Simulation summary

crystal & symmetry & method & remark & result \\
\hline
ordered Zr0.5Hf0.5O2 & I-4m2, tetragonal & GW (G0W0@PBE) & - & computed bandgap 5.90 eV \\
TiTaGe2Si2 & C2 & optB88-vdW & doubtful: the cell isn't fully relaxed & average volume per atom 15.8 Å^3/atom \\